formula & symmetry & case & method & remark & result \\
\hline
hexagonal GaN & - & magnesium–manganese defect pair (Mg_{Ga}–Mn_{Ga}), charge +1, spin 1, about Cs symmetry, nucleus: Mg with 4 N at 2.02 to 2.14 Å, part of the defect, 3.19 Å from the atom with the most spin & DD-PBE0 on HSE06 geometries & the isotropic part lacks core polarization & isotropic hyperfine constant a(²⁵Mg) -1.01 MHz; axial component b of the ²⁵Mg hyperfine tensor (A∥ = A_iso + 2b) -0.19 MHz \\
clean GaP(001)-(2×4), heterodimer-terminated & - & reaction AsH2C(CH3)3(g) → AsHC(CH3)3* + H* (dissociative adsorption; AsHC(CH3)3 goes to the Ga atom and H to the P atom) at the two atoms of one dimer (bare Ga and bare P), 2.36 nm² supercell & r2SCAN+rVV10 & this method missed its lab check on barriers & activation energy Ea measured from the adsorbed state 0.87 eV; ETS relative to the separated reactants -0.04 eV; barrier ΔE‡ to the back reaction 1.12 eV \\
intermediate of the proton-transfer (protolysis) reaction MoOCl₃ + N₂H₄ → MoO(NH₂NH)Cl₂ + HCl in the gas phase & - & doublet, whose only reacting bonds are the old H-N and the new Mo-N, off the path & ωB97X-D3(BJ) & - & entropy relative to the separated reactants at 298 K and 1 bar -181.9 J/(mol K); length of the additional Cl-H bond between the two reactants 1.91 Å; Cl-H MBO (additional reactant–reactant bond) 0.30; sum of Hirshfeld atomic charges Σq over the fragment from reactant 1 -0.38 e; integrated spin density on the atoms of reactant 1 0.97 \\
rs-Al₀.₇₅Sc₀.₂₅N doped with 4.17 cation% Si and 4.17 anion% C & - & 0 GPa, Al₃₄Sc₁₂Si₂C₂N₄₆ quasirandom supercell, single configuration & r2SCAN+rVV10 & - & effective coordination number of Al 5.8; mean bond length of aluminum atoms 2.054 Å; effective coordination number of Sc 5.9; mean bond length of scandium atoms 2.161 Å; effective coordination number of Si 5.0; mean bond length of silicon atoms 1.925 Å \\
Rh & Fm3̄m & H_i-N_i defect pair, 108-site supercell, H–N distance 2.80 Å, 2 shared host neighbors, H coordinated by 6 Rh and N by 6 Rh & r²SCAN & - & change in total relaxation volume on association of the two defects 0.0 Å^3; max. displacement of a matrix atom 0.11 Å; QTAIM atomic charge q(H) -0.08 e; minimum H-Rh distance 1.90 Å; QTAIM atomic charge q(N) -0.88 e; minimum N-Rh distance 1.99 Å \\
gaseous BH2(NH3) & - & name: amminedihydridoboron & binary-encounter-Bethe (BEB) theory on G0W0 levels//ωB97X-D3(BJ) & not checked against measurements & electron-impact ionisation rate coefficient for Maxwellian electrons at kT = 2 eV 1.2e-15 m³/s; electron-impact ionisation rate coefficient for Maxwellian electrons at kT = 3 eV 5e-15 m³/s; electron-impact ionisation rate coefficient for Maxwellian electrons at kT = 5 eV 1.9e-14 m³/s; electron-impact ionisation rate coefficient for Maxwellian electrons at kT = 10 eV 6.6e-14 m³/s \\
zinc-blende GaAs & - & boron–oxygen defect pair (B_{Ga}–O_{As}), defect charge -1, Cs point symmetry & PBEsol at r2SCAN's lattice & - & O–B bond length at the defect (64-site supercell, single k-point) 1.321 Å \\
ZnInGaO₄ & R3m & platinum substitutional on zinc (Pt_{Zn}), ordered model, q = +2, spin moment 2 μB, without phonon-carrier scattering, n_def = 1×10²⁰ cm⁻³ & HSE06 (partly with r2SCAN force constants) + T-matrix and Boltzmann transport & the same calculation in r2SCAN missed its lab check on dopants that give free carriers; the defect's scattering is probably a little low; leaves out scattering by the defect's spin or reorientation; the real, disordered material conducts heat much less well & mode-averaged phonon-defect scattering rate at 0.5 THz with only the interatomic force constants (IFCs) perturbed 0.083 ns⁻¹; mode-averaged phonon-defect scattering rate at 1 THz with only the interatomic force constants (IFCs) perturbed 1.8 ns⁻¹; mode-averaged phonon-defect scattering rate at 1.5 THz with only the interatomic force constants (IFCs) perturbed 24 ns⁻¹ \\
periclase (MgO) & - & carbon interstitial (Cᵢ), in the q = +4 charge state & PBEsol (partly with r2SCAN force constants) + T-matrix & not checked against measurements; the defect's scattering is probably a little low; a charged defect's resonance can depend on the cell's size & frequency of the lowest phonon-scattering resonance, sharp or broad, determined from scattering phase shifts 4.2 THz \\
CH3CH2I adsorbed on Ir(111) precovered with 1.9 (MeCp) per nm² & - & 1.61 nm² cell & optB88-vdW//rev-vdW-DF2 & the same calculation in rev-vdW-DF2 missed its lab check on clean surfaces & energy of adsorption (negative = exothermic) -1.05 eV \\
cubic Y₂O₃ & Ia3̄ & fluorine–germanium defect pair (F_{O}–Ge_{Y}), lowest-energy configuration for each charge state & HSE & its two charges lie on unlike sites or axes; not checked against measurements & (+2/0) charge transition level above the VBM at -1.5% hydrostatic volume change 3.429 eV; (+2/0) charge transition level above the VBM at +1.5% hydrostatic volume change 3.239 eV; charge transition level ε(+2/0) relative to the VBM at -2% biaxial strain in the (001) plane, most favorable defect orientation 3.428 eV; charge transition level ε(+2/0) relative to the VBM at +2% biaxial strain in the (001) plane, most favorable defect orientation 3.165 eV; (+2/0) charge transition level above the VBM at -1% strain under uniaxial stress along [110], most favorable defect orientation 3.350 eV; (+2/0) charge transition level above the VBM at +1% strain under uniaxial stress along [110], most favorable defect orientation 3.300 eV \\
(2×1) Si(100) with one hydrogen atom chemisorbed on each atom of the surface dimers & - & etch step (*Si)2SiI2 → the surface without it + SiI2(g) (SiI2 leaving; once the site has reacted with 1 HI), 1.18 nm² surface cell & RPBE//r2SCAN+rVV10 & r2SCAN+rVV10 missed its lab check on desorption & ΔEr (final state: separated products) 1.40 eV \\